r2SCAN+rVV10 gives tetragonal LiMgBN₂ in I4̄m2, No. 119 a mean electron effective mass of 0.47 electron masses.